Simulation summary

Within HSE06, the (100) surface of ZrPbO4 in I41md (10.4 Å film) is found to have an IP of 7.99 eV. A (110) film of CdSnSb2 (about 14 Å thick) was studied in vdW-DF3-opt2, where its IP equals 4.73 eV.